DFT results

[HSE06 hybrid DFT] GdAgOSe (#129): heat of formation = -2.05 eV atom⁻¹
[r2SCAN+D3(BJ)-ATM] C12H12F4CuN2 (P-1) (remark: doubtful: it includes the strain energy of another functional's geometry): heat of formation = -0.43 eV atom⁻¹
[r2SCAN meta-GGA] RhAgPtNiAl4 (#47) (remark: doubtful: it includes the strain energy of another functional's geometry): heat of formation = -0.67 eV atom⁻¹
[r2SCAN meta-GGA] Ag3Cu2NiIn2 (#160): heat of formation = 0.03 eV atom⁻¹
[r2SCAN meta-GGA] BaPd2Zn5 (#71): heat of formation = -0.36 eV atom⁻¹
[r2SCAN meta-GGA] WRh (#38): heat of formation = -0.04 eV atom⁻¹
[r2SCAN meta-GGA] Hf2VB6 (#191): heat of formation = -0.91 eV atom⁻¹
[GGA-PBEsol] V3CdN2 (#194): heat of formation = -0.89 eV atom⁻¹
[MACE-MPA-0 (machine-learned potential)] Cu4Al5 (P-1): heat of formation = -0.11 eV atom⁻¹
[DFT-LDA] Mo2As2P (#8) (remark: doubtful: it includes the strain energy of another functional's geometry): heat of formation = -0.34 eV atom⁻¹
[GGA-PBEsol] Au2SiSe3 (#9): heat of formation = -0.14 eV atom⁻¹
[MACE-MPA-0 (machine-learned potential)] MgSc3N (#65): heat of formation = -0.80 eV atom⁻¹